the aqueous conversion of [La(C2H7O7P2)(H2O)7]²⁺ (capped square antiprismatic, singlet, ligand bound by 2 phosphoryl O, protonated at alcohol O and phosphoryl O ×3) to [La(C2H7O7P2)(H2O)8]²⁺ (capped square antiprismatic, singlet, ligand bound by 1 phosphoryl O, protonated at alcohol O and phosphoryl O ×3), balanced by liquid water; ligand, in any protonation state: 1-hydroxyethane-1,1-diphosphonate | PBE0-D3(BJ)/SMD//B3LYP-D4 with no outer waters (remark: not checked against measurements) | standard free energy change ΔG° at 25 °C 18.3 kJ mol⁻¹
ZnTe (space group F-43m), Ge on Te's site, charge -2, no free-carrier scattering | r2SCAN + T-matrix and Boltzmann transport (remark: this method missed its lab check on dopants that give free carriers; the defect's scattering is probably a little low; the change in the bonds probably reaches beyond the atoms calculated) | κ_lat(300 K) at a defect concentration of 1×10¹⁷ cm⁻³ 18.1 W/mK | lattice thermal conductivity at room temperature for a defect concentration of 1 × 10¹⁸ cm⁻³ 18.0 W/mK | κ_L at room temperature with 1 × 10¹⁹ defects/cm³ 17.7 W/mK | phononic thermal conductivity at room temperature with 1 × 10²⁰ defects per cubic centimeter 15.0 W/mK | k_L (300 K, defect conc. 1e21 cm⁻³) 7.84 W/mK
wurtzite CdSe (space group P6_3mc), Au replacing Cd | r2SCAN+rVV10 | no. of unpaired electrons for defect charge 0 1 | no. of unpaired electrons for defect charge -1 0.0
Br-adsorbed GaAs(110) (θ = 8.9 Br/nm², initially adsorbate-free surface), 1.35 nm² cell | HSE06//r2SCAN+rVV10 (remark: a rebuilt layer, which a real surface needn't reach; r2SCAN+rVV10 missed its lab check on level shifts) | vacuum level offset between the modified and unmodified surfaces (modified minus unmodified), referenced to the bulk-like region of the slab 0.83 eV
2×1-reconstructed (100) face of silicon with one hydrogen atom chemisorbed on every dimer atom, band of the Mo-Cl stretch of Cl bonded to Mo (one mode per cell) at the reacting site after the step Si-H* + MoOCl4 → Si-MoOCl3* + HCl, 1.2 nm² cell | r2SCAN+rVV10 (remark: the product may have lower forms) | avg. bond length (stretching bonds) 2.287 Å | longitudinal Cartesian force constant between the bonded atoms 12.7 eV/Å²
OH-terminated m-HfO2(001) (7.6 bridging OH nm⁻²), C atom (in C5HF6O2; bonded to O and 2 C; one of 2 alike) of reacted hexafluoroacetylacetone (enol) (split into C5HF6O2 (on Hf) and H (on O)), coverage 0.95 per nm² | r2SCAN on r2SCAN+rVV10 geometries (remark: other products may be lower; less sure, as electrons probably drifted into a level that the hole pulls down) | final-state Bader charge of C, including the core-hole charge -0.23 e | number of electrons gained by the adsorbate on core-hole formation from Bader analysis, which overestimates the charge transfer 0.16
the product complex of the gas-phase ligand exchange TaHBr4 + AlH3 → TaH2Br3 + AlH2Br, singlet | ωB97M-V//ωB97X-D3(BJ) (remark: not checked against measurements) | enthalpy relative to the separated reactants at 298 K -160.2 kJ mol⁻¹
ordered Hf0.5Zr0.5O2 (space group Pc), missing Zr atom paired with W replacing Hf, polar orthorhombic phase, Hf and Zr in alternate (001) planes, charge 0 | r²SCAN (remark: such values missed their lab check) | initial-state O 1s core-level binding energy shift relative to the pristine crystal for an atom 2.8 Å from the defect center (higher value of 2 inequivalent site types at that distance) 2.03 eV | initial-state O 1s BE shift vs. pristine bulk (one atom at 3.1 Å from the defect center, lower-valued of 2 distinct environments there) -0.53 eV | initial-state O 1s core-level binding energy shift relative to the pristine crystal for an atom 3.1 Å from the defect center (higher value of 2 inequivalent site types at that distance) 0.69 eV | initial-state O 1s BE shift vs. pristine bulk (one atom, 3.6 Å from defect center) 0.64 eV | initial-state O 1s BE shift vs. pristine bulk (one atom, 3.7 Å from defect center) -0.07 eV | initial-state O 1s BE shift vs. pristine bulk (one atom, 3.9 Å from defect center) 0.28 eV
rhombohedral Sb2Te3, Mn replacing Sb | r2SCAN+rVV10 | d_NN(Mn–Te) at q = -1 2.88 Å | Mn dopant offset from the lattice site at q = -1 0.14 Å
In at an Ti site in a-Ti42Si8N50, mean over sites | r²SCAN (remark: a learned potential made the glass) | Q_B(In) 1.09 e | In Bader volume 15.6 Å³ | In magnetic moment 0 Bohr magnetons | distance from In to its nearest neighbor 2.14 Å
SiH3Cl on Si-terminated NiSi2(111) with 15.6 Ni atoms per nm² preadsorbed, 1.15 nm² cell | optB88-vdW//rev-vdW-DF2 (remark: the same calculation in rev-vdW-DF2 missed its lab check on clean surfaces) | ΔE_ads (negative for stable adsorption) -1.60 eV
hydroxylated α-cristobalite SiO2(101) (single silanols, 4.9 OH/nm²), band of the O-H stretch of OH bonded to Zr (the 2nd highest in wavenumber of 3 such; one mode per cell) at the reacting site before the step Zr-O-H* + Hf(NMe2)4 → Zr-O-Hf(NMe2)3* + HNMe2 (earlier: ZrCl4 binds at O-H and loses Cl as HCl, then H2O replaces the grafted group's Cl with OH, releasing HCl (three times)), 1.6 nm² cell | r2SCAN+rVV10 | avg. bond length (stretching bonds) 0.960 Å | longitudinal Cartesian force constant between the bonded atoms 50.8 eV/Å²
aluminum and scandium co-doped monoclinic HfO2 (P21/c) on 3.12% and 3.12% of cation sites respectively, with 1.56% of O sites vacant for charge compensation, stress-free, one quasi-random Hf30AlScO63 cell | HSE06 (remark: not checked against measurements) | smallest pseudocubic lattice constant 5.127 Å | intermediate pseudo-cubic cell parameter 5.162 Å | longest edge of the pseudocubic cell 5.281 Å
polar o-ZrO2 co-doped on the cation sublattice with Y (6.25%) and Mo (3.12%), stress-free, one quasi-random Zr29Y2MoO64 cell, uniform polarization reversal with the polar and spacer layers swapping roles | PBEsol (remark: the same calculation in r2SCAN+rVV10 missed its lab check; real films switch at far lower fields) | E_c (intrinsic, max. path slope, forward) 7.8 MV/cm | E_c,int from the path's maximum slope, backward direction 8.0 MV/cm
aqueous equilibrium [HfF3(OH)(H2O)2] + HF + H2O ⇌ [HfF4(H2O)4] | LC-ωPBE-D3(BJ)/SMD//B3LYP-D4 with no outer waters (remark: not checked against measurements, and ωB97M-V/SMD's mean absolute error on binding constants is 9.3 log units) | log K_eq at 25 °C 3.5
amorphous indium gallium oxide with an atomic In:Ga ratio of 3:1, O atom (neighbours Ga at 1.86 Å (which has 4 O), In at 2.05 Å (4 O), In at 2.37 Å (6 O); 2.42 Å from the defect) at an O vacancy (charge 0; the missing O was bonded to 2 In and 1 Ga; nearest metals In at 1.6 Å, Ga at 1.6 Å, In at 2.3 Å, In at 3.2 Å and Ga at 3.5 Å) | r2SCAN with half a core hole (remark: such values missed their lab check; a learned potential made the glass) | shift in the O K-edge absorption threshold with respect to the same atom without the defect -0.62 eV | change in oxygen K-edge X-ray absorption centroid energy from that of the same atom without the defect -0.15 eV